DFT results

Formula; Case; Theory; Remark; Result
reaction H2O2 + In(OH)2(NHInCl2(H2O))(H2O) → InCl2(OOH)(H2O) + In(OH)2(NH2)(H2O) in water; undissociated solutes at 1 mol L⁻¹ in pure water, no explicit solvent molecules; r2SCAN-D4/SMD//B3LYP-D4; checked against only a few measurements; reaction Gibbs energy Δ_rG at 25 °C 15.4 kJ/mol
In-Ga-Zn oxide (amorphous, 1:1:4 metal atomic ratio); "O atom (bonded to 4 Zn; 2.91 Å from the defect) at interstitial H (charge -1; as H on metal; nearest metals Zn at 1.8 Å, Ga at 1.8 Å, Zn at 2.2 Å, Zn at 2.5 Å and Zn at 2.7 Å)"; LAK on r2SCAN geometries; "such values missed their lab check; a learned potential made the glass; usually not the lowest form at this charge"; ¹⁷O quadrupolar coupling constant C_Q 1.61 MHz
reaction Co(acac)2* → Co(acac)* + acac* on Co/Si-terminated CoSi2(110); acac: acetylacetonate; RPBE//rev-vdW-DF2; -; "activation barrier relative to the adsorbed reactant 0.23 eV; E_TS − E(gas-phase reactant) 0.05 eV"
N replacing O near the interface of an amorphous HfO2 layer on amorphous In3GaZn2O8; depth in a-In3GaZn2O8 = 2.6 Å, relative to interface 1; HSE; "one site in one model; the glass itself may hold the carrier; includes a wider rearrangement of the stack; its depth differs with its charge; this method missed its lab check"; "+5/+4 CTL referenced to the VBM of amorphous In3GaZn2O8 1.74 eV; +4/-1 CTL referenced to the VBM of amorphous In3GaZn2O8 1.79 eV"